* BN in F-43m, no. 216, interstitial H adjacent to interstitial H, charge +1, spin 1/2, about C3v symmetry, nucleus: B with 4 N at 1.51 to 1.61 Å and 1 H at 1.57 Å, 1.57 Å from the atom with the most spin, mean of 3 alike: hybrid DFT (HSE06) (remark: this charge is never the stable one; in a test radical the isotropic part was over 25% off the all-electron value) smallest-magnitude principal value of the ¹¹B hyperfine tensor 27.6 MHz, ¹¹B principal hyperfine component A2 (intermediate in magnitude) 27.8 MHz, boron-11 HFC principal value (largest in magnitude) 31.6 MHz, core-polarization contribution to the ¹¹B isotropic hyperfine coupling constant 2.57 MHz